Computed values

We ran rev-vdW-DF2 on RuCl2(CO)3* on Al/Ru-terminated RuAl(110) and found that its zero-point energy change on adsorption is -0.06 eV, its net Bader charge on the adsorbate is -2.16 e, its work function change on adsorption (one adsorbate per 1.01 nm²) is 0.42 eV and its highest harmonic wavenumber of the adsorbate is 2014 cm-1.
We ran LAK on r²SCAN geometries on an O atom (bonded to 3 In; to 4 In without the defect; 3.72 Å from the defect) at interstitial H (charge -1; as H on metal; nearest metals In at 1.8 Å, In at 2.3 Å, In at 2.4 Å, In at 3.6 Å and In at 3.7 Å) in amorphous ternary oxide containing indium and zinc in a mole ratio of 5 to 1 (remark: such values missed their lab check; a learned potential made the glass; usually not the lowest form at this charge; includes a lasting rearrangement of the glass) and found that its quadrupole coupling C_Q of ¹⁷O is 3.48 MHz.
When a defect pair of Ge at the Si position and B at the C position (GeSi–BC) in 4H-SiC (P63mc) (4H polytype, charge +1, spin 1, on the hexagonal site of Si and the quasi-cubic site of C, about C1 symmetry, nucleus: C with 4 Si at 1.89 to 1.90 Å, 3.04 Å from the atom with the most spin) is calculated with r²SCAN on HSE06 geometries (remark: the ground state is unsure), the net spin on the atom (in its Voronoi cell) is 0.111 electrons.
When aqueous Ge-O scission with the HF/H3O⁺ pair as the etchant (Ge(OGeH3)2(OH)-OGeH3 cluster for GeO2) (associative route in 1 M pre-associated etchant with 3 extra explicit solvent waters) is calculated with r²SCAN-D4/SMD//B3LYP-D4 (remark: this method missed its lab check), the Gibbs energy barrier at 25 °C (largest rise from the reactants or any minimum reached first) is 30.9 kJ/mol and the log10 of the Eyring rate per bond in s⁻¹ (25 °C, 1 mol/L of preassociated etchant) is 7.4.
When an interstitial Ir atom in organosilicate glass (SiCOH) with CH3:Si = 1:1 (total charge 0, sample mean over the set of cells) is calculated with r²SCAN (remark: the glass is a bond-switching model; a saddle is unconfirmed), the Bader charge of Ir (at the transition state of migration) is 0.17 e, the net spin moment (at the transition state of migration) is 1 μB, the distance from Ir to its nearest atom (at the transition state of migration) is 1.56 Å and the strain energy of the glass (at the transition state of migration) is 5.48 eV.
We ran rev-vdW-DF2//r²SCAN+rVV10 on the etch step H2O2(g) → H2O (near the surface, with no covalent bond to it) + O (on the site's neighbour Si and a further Si), with the surface's Si-Si parted (the first reaction of H2O2 near the C-Si back bond of (*Si)2(*SiH)CH; C in place of the reacting Si atom) on hydrogen-passivated Si(100)-2×1 surface with one hydrogen atom on each dimer atom (cell area 1.18 nm²) (remark: not checked against measurements) and found that its adsorption energy before reaction (negative if bound) is -0.37 eV and its reaction energy (from the separated reactants to the product) is -5.26 eV.
When NH3* → NH2* + H* on Mo(110) precovered with 1.8 CH2CHCHCH2/nm² (supercell area of 1.12 nm²) is calculated with harmonic transition-state theory on r²SCAN+rVV10//rev-vdW-DF2 (remark: the same calculation in rev-vdW-DF2 missed its lab check on clean surfaces' barriers; the layer has a lower arrangement that the search missed; any barrier to entering the layer is left out), the log10 of the reaction probability per collision from the gas (300 °C, if the layer doesn't block it) is -0.1.
We ran PW6B95-D3(BJ)//ωB97X-D3(BJ) on the silylation channel of the gas-phase PtCl2(CO)2 + SiHCl3 reaction leading to Pt(SiCl3)Cl(CO)2 + HCl (remark: not checked against measurements) and found that its reaction enthalpy at 298 K is -31.9 kJ/mol.